DFT results

Crystal & Case & Theory & Remark & Ge 2p XPS chemical shift relative to the defect-free host [eV] \\
\hline
Ge & point defect Te$_{Ge}$, at the measured lattice, charge +2, atom: Ge with 3 Ge at 2.45 Å and 1 Te at 2.71 Å, 2.7 Å from the defect & HSE06 ΔSCF on r²SCAN geometries & such values missed their lab check; one k-point can split like atoms by about 0.3 eV & 0.98 \\